rVV10 gives InSbSe2 in R3m (at the lattice parameters of InSbS2) a theoretical VBM–CBM gap of 0.00 eV.

DFT-HSE06 gives B11 TiAu (-1.6% uniaxial deformation along [001]) a theoretical VBM–CBM gap of 0.00 eV.